Computed values

Within MACE-MPA-0 (machine-learned potential), Sc2InN (#166) is found to have a mean atomic volume of 17.3 Å³ per atom.
Within rSCAN, InSe (indium(II) selenide) (#12) (+1% uniaxial strain along [100]) is found to have a calculated direct gap Eg,dir of 1.655 eV. In the lab, unstrained InSe (rhombohedral, R3m) shows a smallest direct gap of 1.35 eV.